DFT results

ordered CuTe0.5S0.5 (space group P-4m2, no. 115) by r2SCAN → modulus of elasticity in shear 19 GPa, modulus of elasticity 53 GPa